Calculated properties

Crystal & Case & Method & Remark & Result \\
\hline
polar orthorhombic (Pca21) ZrO2 with Sc on 6.25% of the cation sites and compensating vacancies on 1.56% of the O sites & (111) film at 0% biaxial strain, one quasi-random Zr30Sc2O63 cell & r2SCAN+rVV10 & - & average Bader charge of Sc 2.12 e; average Bader charge of Zr 2.69 e; average Bader charge of O -1.35 e \\
Sc-substituted m-phase Hf$_{0.5}$Zr$_{0.5}$O$_{2}$ (P21/c) with a Sc cation fraction of 6.25% and a compensating O-vacancy fraction of 1.56% & epitaxially strained to the (111) plane of the polar phase at -1% biaxial strain, in its own lowest-energy orientation, single Hf$_{15}$Zr$_{15}$Sc$_{2}$O$_{63}$ SQS & r2SCAN+rVV10 & the monoclinic phase is strongly distorted & average Bader charge of Sc 2.12 e; average Bader charge of Hf 2.72 e; average Bader charge of Zr 2.69 e; average Bader charge of O -1.36 e \\